Simulation summary

At the r2SCAN+rVV10 level, the etch step (*Si)3Si• + COF2(g) → (*Si)3SiF + COF(g) (the dangling bond taking F from COF2) on Si(111) covered by 1 ML F (one per top Si atom) (cell area 1.15 nm²) shows a length of the newly formed Si-F bond in the product of 1.60 angstrom.